C4H4N8 in P2_1/c, at 2 GPa by r²SCAN+D4 → effective mass of electrons 1.42 m0
Ag4F2Se in I4/mmm by SevenNet-l3i5+D3(BJ) (machine-learned potential) → cell volume per atom 21.2 Å^3/atom
copper(II) sulfide in C2/c by BEEF-vdW (remark: doubtful: it relaxed to a cell whose proportions differ from the given one's by over 8%) → density of states within about 0.4 eV of the Fermi energy 0.407 states/eV per atom
Ti-Ir compound Ti3Ir4 in I4/mmm by DFT (r2SCAN) → mass density 14.37 g/cm³, mean nearest-neighbour (NN) spacing 2.573 Å, length of lattice vector a 3.063 Å, unit-cell parameter c 22.48 Å, mean first-shell distance at the Ir site 2.850 Å
gamma-MoC in P-6m2 by TM → density of states within about 0.2 eV of the Fermi energy 0.207 states/eV per atom, mean Fermi velocity ⟨vF⟩ 5.602 10⁵ m/s
Rb3KIn4Bi4H4 in R3m, on the lattice of Rb3KIn4Sb4H4 by hybrid DFT (HSE06) → computed smallest direct gap 0.627 eV
ordered Cs0.5K1.5S in Ibam by SCAN (remark: doubtful: it includes the strain energy of another functional's geometry) → formation enthalpy -1.24 eV atom⁻¹
Mn2N in Pbcn, spins alternating (100) planes by optB88-vdW → net magnetization 0.00 μB/atom